First-principles data

* (011) SrCu2SiSe4 surface (I222): DFT-r2SCAN (remark: perhaps lowered by a distortion) surface energy 0.34 J/m2
* (10-14) Pb5Te4Se surface (R-3m): r2SCAN+rVV10 surface energy 0.44 J/m2
* (111) Nb7B6C3 surface (Cmmm): DFT-r2SCAN surface energy 2.27 J/m2
* LaSeS (P21/c), (11-2) surface: DFT-r2SCAN surface energy 0.60 J/m2